## gaseous ZnCp2, name: bis(cyclopentadienyl)zinc
binary-encounter-Bethe (BEB) theory on G0W0 levels//ωB97X-D3(BJ) results
remark: this method missed its lab check
peak total electron-impact ionization cross section: 26.7 Å²